Calculated properties

| Crystal | Space group | System | Functional | Remark | Mean electron mass [m_e] | measured |
|---|---|---|---|---|---|---|
| CaF2 | Fm-3m | at 8 GPa | PBE+D3(BJ) | - | 0.56 | - |
| ordered AgAl0.5In0.5Te2 | No. 82 | - | r²SCAN+rVV10 | - | 0.10 | - |
| rock-salt CaS | Fm-3m | - | DFT-PBE | - | 0.42 | - |
| antifluorite lithium selenide | No. 225 | under 6 GPa | WC | - | 0.35 | - |
| ZB indium phosphide | - | uniaxial strain ∥ [001]: +1.5% | DFT-PBE | - | 0.03 | unstrained InP (zincblende, F-43m): electron mass 0.08 m_e (298 K) |
| wurtzite MgSe | P63mc | -1% biaxial strain in the (0001) plane | GLLB-SC | - | 0.24 | - |
| marcasite-type iron diphosphide | - | - | DFT-PBEsol | - | 1.16 | - |
| zinc-blende aluminum arsenide | No. 216 | -2.4% equibiaxial strain in (110) | DFT (r2SCAN) | doubtful: the result may have an error that comes from the set-up or the analysis | 0.32 | unstrained AlAs (zincblende, F-43m): electron mass 0.35 m_e (X minimum) |